low-cristobalite SiO$_{2}$ (101) facet terminated by single silanols at 4.9/nm², C atom (in C7H9Ru; bonded to 3 C and Ru) of the adsorbed product of the step O-H* + Ru(EtCp)(dmpd) → O-Ru(EtCp)* + Hdmpd (dmpd = 2,4-dimethylpentadienyl), coverage = 0.61/nm2 | r²SCAN+rVV10 (remark: the product may have lower forms) | shortest C-C bond distance 1.43 angstrom | C-C bond length (max) 1.49 angstrom | C-Ru bond distance 2.08 angstrom | perpendicular height above the outermost heavy atom of the adsorbate-free substrate 2.6 angstrom
a-InGaZnO (In:Ga:Zn = 3:1:1), O atom (bonded to 3 In and 1 Ga; 2.59 Å from the defect) at an O vacancy holding one H (charge -1; as H on metal; the missing O was bonded to 3 In and 1 Ga; nearest metals Ga at 1.4 Å, In at 2.0 Å, In at 2.5 Å, In at 3.6 Å and Ga at 3.9 Å) | r2SCAN meta-GGA (remark: not checked against measurements; a learned potential made the glass; metals trap two of the electrons, and in HSE06 such forms are almost never as stable as charge +1; without the cell's charged background, about 0.2 eV higher per unit of positive charge; with the core hole its sign may differ) | initial-state oxygen 1s core-electron binding energy minus its mean value in the film without defects 0.78 eV | O 1s binding energy shift in the initial-state approximation, relative to the same atom without the defect -0.01 eV
Al-terminated L12 Al3Sc(100) roughened by 0.5 monolayer of its own atoms on random lattice sites, average of 2 samples, 134 Å² surface supercell | PBEsol + Boltzmann transport (remark: the same calculation in r2SCAN missed its lab check on pure metals) | degree of diffuse electron scattering, 1 - p (0 when purely specular) 0.756 | surface-scattering contribution to the resistivity–thickness product per surface, thick-film limit 20.12 μΩ cm nm
ordered Hf$_{0.5}$Zr$_{0.5}$O$_{2}$ [Pc, no. 7], oxygen-silicon pair ($\mathrm{O_{i}}$–$\mathrm{Si_{Hf}}$), polar o-phase, (001) planes stacked Hf/Zr/Hf/Zr, q = +2, O site with 2 × d(Hf–O) of 2.13–2.25 Å and 2 × d(Zr–O) of 2.13–2.26 Å | r2SCAN meta-GGA (remark: such values missed their lab check) | defect-induced change in the 1s binding energy of one oxygen atom 0.8 Å from the center of the defect (initial-state model, relative to the perfect crystal) 3.29 eV | defect-induced change in the 1s binding energy of one oxygen atom 1.8 Å from the center of the defect (initial-state model, relative to the perfect crystal) 2.51 eV | initial-state O 1s BE shift vs. pristine bulk (one atom at 2.3 Å from the defect center, lower-valued of 2 distinct environments there) -0.15 eV | initial-state O 1s core-level shift (CLS, binding-energy scale) from pristine bulk for one atom in the shell 2.3 Å from the defect center, higher in value of the shell's 2 site classes 2.85 eV | defect-induced change in the 1s binding energy of one oxygen atom 2.7 Å from the center of the defect (initial-state model, relative to the perfect crystal) 0.91 eV | defect-induced change in the 1s binding energy of one oxygen atom 2.9 Å from the center of the defect (initial-state model, relative to the perfect crystal) 0.29 eV